DFT results

r2SCAN+rVV10 run on amorphous GeSe₂ network, reaction Ge-Se + NH3 → Ge-NH2 + H-Se of one molecule with one Ge-Se bond, at one 2.38 Å bond picked as typical, with the attacked Ge bonded to 4 Se, and the leaving Se to 2 Ge at an angle of 80° to the bond (remark: a learned potential made the glass) finished: zero-point correction to the energy of the molecule beside the bond before it reacts (relative to the free gas and the empty glass) = 0.04 eV, zero-point correction to the reaction energy (from the free gas and the empty glass) = -0.02 eV
r2SCAN+rVV10 run on amorphous TiO₂ network, reaction Ti-O + H2S → Ti-SH + H-O of one molecule with one Ti-O bond, at one 1.88 Å bond picked for a low transition state, with the attacked Ti bonded to 6 O, and the leaving O to 3 Ti at angles of 94° and 131° to the bond (remark: a learned potential made the glass; other bonds change too; includes a lasting rearrangement of the glass) finished: zero-point correction to the energy of the molecule beside the bond before it reacts (relative to the free gas and the empty glass) = 0.12 eV
r2SCAN+rVV10 run on borosilicate glass with four B to 15 Si (modelled as Si30B8O72), reaction B-O + HCl → B-Cl + H-O of one molecule with one B-O bond, at one 1.37 Å bond picked for a low transition state, with the attacked B bonded to 3 O, and the leaving O to 1 B and 1 Si at an angle of 130° to the bond (remark: the glass is a bond-switching model) finished: zero-point correction to the energy of the molecule beside the bond before it reacts (relative to the free gas and the empty glass) = 0.04 eV
r2SCAN+rVV10 run on SiOₓ (amorphous, x = 1.5, cell formula Si₄₄O₆₆), reaction Si-Si + H2 → Si-H + H-Si of one molecule with one Si-Si bond, at one 2.34 Å bond picked as typical, with the attacked Si bonded to 2 O and 2 Si, and the leaving Si to 4 Si at angles of 96°, 97° and 104° to the bond (remark: the glass is a bond-switching model) finished: zero-point correction to the energy of the molecule beside the bond before it reacts (relative to the free gas and the empty glass) = 0.15 eV, zero-point correction to the reaction energy (from the free gas and the empty glass) = 0.18 eV
r2SCAN+rVV10 run on amorphous Na₂Si₂O₅ network, reaction Na-O + H2 → Na-H + H-O of one molecule with one Na-O bond, at one 2.34 Å bond picked for a low transition state and for a low product, with the attacked Na bonded to 4 O, and the leaving O to 1 Si and 3 Na at angles of 101°, 104° and 135° to the bond (remark: a learned potential made the glass) finished: zero-point correction to the energy of the molecule beside the bond before it reacts (relative to the free gas and the empty glass) = 0.11 eV